gaseous InCl2(hmds) (name: (bis(trimethylsilyl)amido)dichloroindium) was studied in ωB97M-V//ωB97X-D3(BJ), where its In 5s share of the extra electron's orbital in the relaxed anion equals 36 %, its In 5p share of the extra electron's orbital in the relaxed anion equals 26 %, its Cl 3p share of the extra electron's orbital in the relaxed anion equals 19 %, its N 2p share of the extra electron's orbital in the relaxed anion equals 8 %, its share of the extra electron's orbital in the relaxed anion that lies outside the free atoms' occupied shells equals 6 % and its root-mean-square radius of the extra electron's orbital in the relaxed anion equals 2.1 Å.